First-principles data

monoclinic Sr3Zn4Si2 in C2/m, P = 6 GPa by PET-OMat-S (machine-learned potential) => V/N 21.8 Å³ per atom
CaAuGa6 in P4/mmm, at 10 GPa by GGA-PBEsol => V/N 17.4 Å³ per atom
RhNi2Cu2Al5 in P4mm, -1% biaxial strain in the (001) plane by r2SCAN+SOC => V/N 12.4 Å³ per atom
rhombohedral Cd2Sc3AlO8 in R-3m by r²SCAN => V/N 12.4 Å³ per atom